First-principles data

## Al<sub>0.25</sub>Ga<sub>0.75</sub>N grown pseudomorphically on GaN(0001), Al atom (bonded to 3 N at 1.88 to 1.90 Å; 1.9 Å from the defect's centre; 3.6 Å into the Al0.25Ga0.75N from the interface at the N face (000-1) of GaN) at an N vacancy (charge 0; spin moment 1 μB; 4.1 Å into the Al0.25Ga0.75N from the interface at the N face (000-1) of GaN) in a stack
PBEsol ΔSCF on HSE06 geometries results
remark: atoms' shifts narrowly missed their lab check; one small model of the interface; the alloy is an ordered stand-in; includes a move of the unpaired electrons, which photoemission may not show; the frozen core made Al's shifts 12% off in test molecules
final-state component of the Al 2p CLS vs. the same atom in the defect-free cell: -0.60 eV